Simulation summary

Cu2GeSTe2 (Cm, no. 8), neutral germanium vacancy, supercell of 30 atoms | DFT (LDA) | DOS near EF (about ±0.4 eV): 0.471 states/eV per atom